We ran rev-vdW-DF2 on Pt2S3Se in P3m1 and found that its volume per atom is 20 Å^3/atom.